Calculated properties

Fe2Pt3Pd3 [P4mm] by SevenNet-0 (machine-learned potential) => elastic constant C44 95.49 GPa, Poisson's ratio (Hill average) 0.353
C [R-3m], 2D form, 1 layer by rVV10 => cleavage energy 0.38 J/m2